DFT results

Crystal  Theory  Remark  Result
interface between BeCu and diamond(100)  r²SCAN with HSE06 band edges  this method failed its lab check  n-type Schottky barrier height 4.10 eV; p-type Schottky barrier height 1.20 eV
interface between NiAs and AlN(0001̄)  r²SCAN with HSE06 band edges  this method failed its lab check  n-type Schottky barrier height 2.16 eV; p-type Schottky barrier height 3.44 eV
interface between NiSi and Si(111), with interfacial B  r²SCAN with HSE06 band edges  this method failed its lab check  n-type Schottky barrier height 0.81 eV; p-type Schottky barrier height 0.31 eV
TiAl(101)/Si₃N₄(0001) (β-silicon nitride type) interface  r²SCAN+rVV10 with HSE06 band edges  -  n-type Schottky barrier height 3.57 eV